Calculated properties

low-density a-InGaZnO4 (ρ = 5.53 g/cm³), In atom (with a share of the trapped electrons; neighbours O at 2.10, 2.20, 2.20 and 2.41 Å; nearest metal Zn at 2.58 Å; 4.55 Å from the defect) at interstitial H (charge -1; as a hydroxyl; nearest metals Zn at 2.4 Å, Zn at 2.5 Å, Zn at 2.7 Å, In at 3.2 Å and Ga at 3.3 Å)
functional: r2SCAN
remark: not checked against measurements; a learned potential made the glass; it may ionize in a larger cell; metals trap two of the electrons, and in HSE06 such forms are almost never as stable as charge +1; includes a lasting rearrangement of the glass; without the cell's charged background, about 0.2 eV higher per unit of positive charge; with the core hole its sign may differ
initial-state In 1s core-level binding energy shift relative to the In average in the defect-free film: -0.05 eV
initial-state ΔBE(In 1s) vs. the same atom without the defect: 0.16 eV